Calculated properties

A neutral sulfur-site vacancy (V_S) in monoclinic Ni₃Bi₂S₂ (C2/m, no. 12) (S-rich) was studied in r2SCAN meta-GGA, where its formation energy E_f equals 2.19 eV.

Within a search for hops corrected in HSE06 (with a learned potential, which alone relaxed some or all structures), CrF3 (R-3c) (ion: F, by: vacancy, directions: 1) (remark: here with no correction for the supercell's size) is found to have a HSE06 migration energy for vacancy-mediated F diffusion along the most favorable pathway of 0.887 eV.

The (10-1) surface of Bi2O2(SO3) (P1) was studied in r2SCAN meta-GGA, where its surface formation energy equals 0.36 J/m^2.

Within PBE0, monoclinic Ba₁₇Ca₉PdO₂₇ (Cm, no. 8) is found to have an E_form of -2.56 eV per atom.